Calculated properties

We ran r2SCAN on an O vacancy near the interface of m-ZrO2(001) on a-SiO2 (within a-SiO2, 6.2 Å beyond interface 2, first shell of 2 Si) (remark: one site in one model; includes a wider rearrangement of the stack; not converged with the cell's size; the same calculation in HSE06 missed its lab check) and found that its CTL (+2/0) relative to the m-ZrO2 VBM is 2.01 eV.